Computed values

When NaLiB2C2 (space group P-6m2, #187) (ε_[0001] = +2%, uniaxial) is calculated with r2SCAN, the electron band mass is 0.37 m_0.
We ran PBEsol on CaBi2O6 (space group P-31m, #162) and found that its electron band mass is 0.34 m_0.